We ran r²SCAN on cubic HfPtSn (No. 216) and found that its static dielectric constant ε_0 is 18.7.

When orthorhombic strontium fluoroberyllate (No. 33) is calculated with r²SCAN, the static dielectric constant ε_0 is 8.0.

When trigonal Tl2HfF6 (No. 164) is calculated with r²SCAN, the static dielectric constant ε_0 is 25.7.

When orthorhombic K2NiP2 (No. 63) is calculated with r²SCAN, the static dielectric constant ε_0 is 11.4.

When tetragonal HgGaBSe4 (No. 82) is calculated with r2SCAN+rVV10, the static dielectric constant ε_0 is 12.8.

When triclinic RbB2F7 (No. 1) is calculated with r2SCAN+rVV10, the static dielectric constant ε_0 is 3.9.

We ran r²SCAN on weberite-type Sm3NbO7 (No. 20) and found that its static dielectric constant ε_0 is 29.7.

We ran HSE06 on ZrNF (P21/c) and found that its static dielectric constant ε_0 is 21.5.

We ran r²SCAN on orthorhombic cesium tetrafluoroberyllate (No. 62) and found that its static dielectric constant ε_0 is 6.7.

When ScI3Cl2 (C2/m) is calculated with r2SCAN+rVV10, the static dielectric constant ε_0 is 12.8.

When rhombohedral Na3SCl (No. 161) is calculated with r2SCAN+rVV10, the static dielectric constant ε_0 is 5.7.

As measured, MoO3 (phase not stated) has a static permittivity of 12 (77 K, at 10 kHz). We ran r²SCAN on rhombohedral molybdenum(VI) oxide (No. 161) and found that its static dielectric constant ε_0 is 20.0.